| formula | symmetry | expt. | theory | result |
|---|---|---|---|---|
| CrRh4CuIn2 | P4/mmm | - | r²SCAN | average Bader charge of Cr 0.98 e; average Bader charge of Rh -0.62 e; average Bader charge of Cu 0.17 e; average Bader charge of In 0.67 e |
| SrPtAg | P2_1/c | - | r²SCAN | average Bader charge of Sr 1.38 e; average Bader charge of Pt -1.09 e; average Bader charge of Ag -0.29 e |
| La3Ir2Pt2Ge4 | Immm | - | r²SCAN | density of states at the Fermi level with spin-orbit coupling 0.53 per eV per atom |
| ZnS2O6F2 | P-3 | - | r²SCAN+rVV10 | elastic shear modulus 18.7 GPa; Young modulus 44.7 GPa; Poisson's ratio ν 0.20; mass per unit volume 3.10 g/cm3; bulk modulus 23.7 GPa; universal elastic anisotropy (AU) 1.0 |
| HgFe(SCN)4 | I-4 | - | r²SCAN | number of 2p electrons per nitrogen atom in filled states 3.8; nitrogen 2p band centre (filled states only, valence band top at zero) -5.40 eV; number of 3p electrons per sulfur atom in filled states 4.3; sulfur 3p band centre (filled states only, valence band top at zero) -3.90 eV |
| BaBiO3 | R3 | BaBiO3 (C2/m): electronic permittivity = 5.7 | r²SCAN shifted to the HSE06 gap | static refractive index n(0) 2.14; high-frequency dielectric constant 4.58; real part of the complex refractive index at 589 nm 2.28; long-wavelength birefringence 0.130; optical anisotropy Δn (589 nm) 0.211; Abbe number 6.6 |
| HfMnGe | Pnma | - | r²SCAN | nearest-neighbour Mn–Ge distance 2.51 Å; nearest-neighbour Hf–Ge distance 2.76 Å |
| Ta3WB4 | Pm | - | r²SCAN | imaginary part of the interband dielectric function at 3 eV 15; imaginary part of the interband dielectric function at 5 eV 12 |
| RbMnF4 | P2_1/c | - | r²SCAN+U | VB effective density of states at 300 K 2.1e+20 per cm³; ΔE to next VB (same spin) 0.43 eV; absolute VBM↑–VBM↓ separation 2.31 eV |
| Li15Pd4 | I-43d | - | r²SCAN | DOS at the Fermi level 0.28 per eV per atom |
| InSbS3 | Pnma | - | r²SCAN+rVV10 | linear pressure coefficient of Eg -71.2 meV/GPa; calculated volumetric deformation potential of the energy gap 2.39 eV; calculated aV (lowest direct gap) 2.82 eV; bulk modulus 33.6 GPa |
| Sc2Pd3Si | P6_3/mmc | - | r²SCAN | second-order elastic constant C11 258 GPa; second-order elastic constant C12 88.8 GPa; second-order elastic constant C13 92.1 GPa; second-order elastic constant C33 270 GPa; second-order elastic constant C44 38.9 GPa |
| Y2ZrRu | Imm2 | - | r²SCAN | ρλ along the worst axis 19.7 ×10⁻¹⁶ Ω m² |
| Cu2NiTi3(PO4)6 | P1 | - | r²SCAN+U | number of 3d electrons per copper atom in filled states 9.1; copper 3d band centre (filled states only, valence band top at zero) -4.07 eV; number of 3d electrons per nickel atom in filled states 8.2; nickel 3d band centre (filled states only, valence band top at zero) -1.64 eV; number of 3d electrons per titanium atom in filled states 1.9; titanium 3d band centre (filled states only, valence band top at zero) -4.45 eV |
| RbTlV2Cl8 | R-3 | - | r²SCAN+U+rVV10 | formation energy relative to the convex hull 100 meV atom⁻¹; mass per unit volume 3.15 g/cm3; formation enthalpy with spin-orbit coupling -1.492 eV/atom |
| ordered Hg0.5Zn0.5S | Pmn2_1 | - | HSE06 | calculated Eg^dir 1.48 eV; calculated electronic band gap Eg with SOC included 1.48 eV; calculated minimum direct band gap with spin-orbit coupling 1.48 eV |
| ScZn2Ga | Cmcm | - | r²SCAN | number of 3d electrons per scandium atom in filled states 2.0; EF-referenced center of mass of the occupied Sc 3d partial DOS -1.70 eV; number of 3d electrons per zinc atom in filled states 9.9; EF-referenced center of mass of the occupied Zn 3d partial DOS -7.59 eV; number of 4s electrons per gallium atom in filled states 1.4; EF-referenced center of mass of the occupied Ga 4s partial DOS -7.02 eV |
| Y6CuAg5 | Immm | - | r²SCAN | nearest-neighbour Y–Cu distance 3.06 Å; nearest-neighbour Y–Ag distance 3.09 Å |
| YPd4Ga6 | P-6m2 | - | r²SCAN | absorption cross section per unit volume of a small sphere in water from 400 to 700 nm 20 μm²/μm³; absorption cross section per unit volume of a small sphere in water from 700 to 1350 nm 3.4 μm²/μm³ |
| LiPuH2Cl8 | P-1 | - | r²SCAN+rVV10 | chlorine 3p band centre (filled states only, valence band top at zero) -1.46 eV |
| Co2Rh4Ir5 | C2/m | - | r²SCAN | number of 3d electrons per cobalt atom in filled states 7.6; EF-referenced center of mass of the occupied Co 3d partial DOS -2.69 eV; number of 4d electrons per rhodium atom in filled states 8.2; EF-referenced center of mass of the occupied Rh 4d partial DOS -3.15 eV; number of 5d electrons per iridium atom in filled states 7.8; EF-referenced center of mass of the occupied Ir 5d partial DOS -3.81 eV |
| TaWO6 | Fm-3m | - | r²SCAN | Curie temp. 154 K; molecular-field ordering temperature 219 K; Curie–Weiss temperature 219 K; energy span of the magnon dispersion 1160 meV |
| In14SnBi | P4/mmm | - | r²SCAN | second-order elastic constant C11 58.6 GPa; second-order elastic constant C12 29.8 GPa; second-order elastic constant C13 40.4 GPa; second-order elastic constant C33 40.4 GPa; second-order elastic constant C44 2.7 GPa; second-order elastic constant C66 1.4 GPa |
| Na4Sc3CrTe8 | R-3m | - | r²SCAN+rVV10 | ab-plane hole mass 0.30 mₑ; mh* along c 3.5 mₑ |